We ran DFT-HSE06 on Mg2CdSb2 [P3m1, No. 156] and found that its computed Eg (direct) is 1.24 eV.
We ran DFT-r2SCAN on PdCuPb [Cmcm, No. 63] and found that its net magnetization is 0.00 μB per atom.
When PSF3 [R3m, No. 160] is calculated with r2SCAN+D4, the computed Eg (direct) is 5.58 eV.
When RbBiSi2O6 [C2] is calculated with DFT-r2SCAN, the net magnetization is 0.00 μB per atom.
When RbLuAgTe4 [P4/nmm, No. 129] is calculated with r2SCAN+rVV10, the E_f is -0.86 eV/atom.
When RbCdGeAs2 [P-1, No. 2] is calculated with r2SCAN+rVV10, the mass density is 5.12 g/cm^3, the ΔE vs. competing phases is -31 meV atom⁻¹ and the cohesive energy Ec is 2.87 eV/atom.
We ran r2SCAN+U on LiMn3O4 [Immm, No. 71] and found that its E_f is -2.05 eV/atom.
When K2Eu2OTe2 [I4/mmm, No. 139] is calculated with r2SCAN+rVV10, the E_f is -1.93 eV/atom.